Calculated properties

PBEsol with a finer k-mesh on r2SCAN+rVV10 geometries run on wurtzite Al0.67Sc0.33N(0001) film sandwiched between Ti-terminated TiN(111) electrodes under short-circuit conditions, 8 cation planes thick, ordered alloy with zigzag chains of the rarer cation, rock-salt TiN strained to fit the film, single domain, with 1/3 F added for each outermost cation at its top interface, at the top electrode (remark: the same calculation in r2SCAN+rVV10 missed its lab check; the electrode is strained by up to 5.6%; an interface reacted; a band edge is near the Fermi level in r2SCAN+rVV10, so carriers may spill into the film; includes any change in the interface's bonding) finished: switching-induced shift of the electron injection barrier (P away from minus toward the electrode) = -0.92 eV